{"compound": "triclinic C18H16N4O2S", "space_group": "P1", "method": "r2SCAN+rVV10", "nearest neighbours (H–N) [Å]": 1.02, "nearest neighbours (C–H) [Å]": 1.08, "nearest neighbours (C–O) [Å]": 1.24, "nearest neighbours (C–N) [Å]": 1.33, "nearest neighbours (C–C) [Å]": 1.38, "nearest neighbours (C–S) [Å]": 1.72}
{"compound": "monoclinic At4 Na1 Y1", "space_group": "P2/m", "method": "r2SCAN+rVV10", "nearest neighbours (Y–At) [Å]": 3.09, "nearest neighbours (Na–At) [Å]": 3.24}
{"compound": "Co2NiAl4", "space_group": "R-3m", "method": "DFT (r2SCAN)", "nearest neighbours (Co–Al) [Å]": 2.37, "nearest neighbours (Ni–Al) [Å]": 2.50}
{"compound": "monoclinic K3 N6 Pa2 U1", "space_group": "C2/m", "method": "DFT (r2SCAN)", "nearest neighbours (U–N) [Å]": 2.29, "nearest neighbours (Pa–N) [Å]": 2.32, "nearest neighbours (K–N) [Å]": 2.98}
{"compound": "hexagonal Ag1 Na5 P2", "space_group": "P63/mmc", "method": "DFT (r2SCAN)", "nearest neighbours (Ag–P) [Å]": 2.38, "nearest neighbours (Na–P) [Å]": 2.87, "nearest neighbours (Na–Ag) [Å]": 2.88}
{"compound": "trigonal Al12 Au7 Ca2", "space_group": "P-3", "method": "DFT (r2SCAN)", "nearest neighbours (Au–Al) [Å]": 2.60, "nearest neighbours (Ca–Au) [Å]": 3.20}
{"compound": "tetragonal Ag4 Ga3 Ge1 Sr2", "space_group": "P-4m2", "method": "DFT (r2SCAN)", "nearest neighbours (Ag–Ga) [Å]": 2.59, "nearest neighbours (Ag–Ge) [Å]": 2.67, "nearest neighbours (Sr–Ag) [Å]": 3.43}
{"compound": "tetragonal Ca2 Ni4 Sb3 Sn1", "space_group": "P-4m2", "method": "DFT (r2SCAN)", "nearest neighbours (Ni–Sb) [Å]": 2.49, "nearest neighbours (Ni–Sn) [Å]": 2.56, "nearest neighbours (Ca–Ni) [Å]": 3.28}
{"compound": "tetragonal Ga2 Sn2 Sr1", "space_group": "I4/mmm", "method": "DFT (r2SCAN)", "nearest neighbours (Ga–Sn) [Å]": 2.79, "nearest neighbours (Sr–Ga) [Å]": 3.63}
{"compound": "rhombohedral Cl18 Nb6 Zr1", "space_group": "R-3", "method": "r2SCAN+rVV10", "nearest neighbours (Nb–Cl) [Å]": 2.45, "nearest neighbours (Zr–Cl) [Å]": 2.48}
{"compound": "tetragonal Rh2 Sn2 Zn1", "space_group": "P4/mbm", "method": "DFT (r2SCAN)", "nearest neighbours (Rh–Sn) [Å]": 2.65, "nearest neighbours (Rh–Zn) [Å]": 2.66}
{"compound": "SrCuScS3", "space_group": "Cmcm", "method": "DFT (r2SCAN)", "nearest neighbours (Cu–S) [Å]": 2.29, "nearest neighbours (Sc–S) [Å]": 2.61, "nearest neighbours (Sr–S) [Å]": 2.96}
{"compound": "hexagonal B1 Ce1 Pt4", "space_group": "P6/mmm", "method": "DFT (r2SCAN)", "nearest neighbours (Pt–B) [Å]": 2.20, "nearest neighbours (Pt–Pt) [Å]": 2.73, "nearest neighbours (Ce–Pt) [Å]": 3.13}
{"compound": "orthorhombic Nb1 Pt4", "space_group": "Imma", "method": "DFT (r2SCAN)", "nearest neighbours (Nb–Pt) [Å]": 2.69, "nearest neighbours (Pt–Pt) [Å]": 2.69}
{"compound": "SrIn2NpBr8", "space_group": "P2/m", "method": "r2SCAN+rVV10", "nearest neighbours (Np–Br) [Å]": 2.71, "nearest neighbours (Sr–Br) [Å]": 3.01, "nearest neighbours (In–Br) [Å]": 3.02}
{"compound": "hexagonal Co1 Ga3 Nd8", "space_group": "P63mc", "method": "DFT (r2SCAN)", "nearest neighbours (Nd–Co) [Å]": 2.75, "nearest neighbours (Nd–Ga) [Å]": 3.04}
{"compound": "cubic Ca3 Mg1 Zn1", "space_group": "Pm-3m", "method": "DFT (r2SCAN)", "nearest neighbours (Ca–Zn) [Å]": 3.27, "nearest neighbours (Ca–Mg) [Å]": 3.43, "nearest neighbours (Ca–Ca) [Å]": 3.57}
{"compound": "tetragonal Ir1 Mn1 Zn2", "space_group": "P4/mmm", "method": "DFT (r2SCAN)", "nearest neighbours (Ir–Zn) [Å]": 2.69, "nearest neighbours (Mn–Zn) [Å]": 2.69}
{"compound": "orthorhombic B16 Co5", "space_group": "Pmma", "method": "DFT (r2SCAN)", "nearest neighbours (B–B) [Å]": 1.64, "nearest neighbours (Co–B) [Å]": 1.96}
{"compound": "monoclinic S2 Se3 Sn1 Y6", "space_group": "C2/m", "method": "DFT (r2SCAN)", "nearest neighbours (Y–S) [Å]": 2.75, "nearest neighbours (Y–Se) [Å]": 2.86, "nearest neighbours (Y–Sn) [Å]": 2.93}
{"compound": "rhombohedral C12H24Br2N6S3Zn", "space_group": "R3", "method": "r2SCAN+rVV10", "nearest neighbours (Zn–Br) [Å]": 2.49}
{"compound": "triclinic Co1 H10 N4 O8 S2", "space_group": "P-1", "method": "r2SCAN+U+rVV10", "nearest neighbours (N–H) [Å]": 1.02, "nearest neighbours (S–O) [Å]": 1.48, "nearest neighbours (Co–O) [Å]": 2.09}
{"compound": "tetragonal In3 Pd4 Sb1 Sr2", "space_group": "P-4m2", "method": "DFT (r2SCAN)", "nearest neighbours (Pd–In) [Å]": 2.67, "nearest neighbours (Pd–Sb) [Å]": 2.71, "nearest neighbours (Sr–Pd) [Å]": 3.46}
{"compound": "monoclinic Cl13 P1 Re2", "space_group": "P21/m", "method": "r2SCAN+rVV10", "nearest neighbours (P–Cl) [Å]": 1.94, "nearest neighbours (Re–Cl) [Å]": 2.29}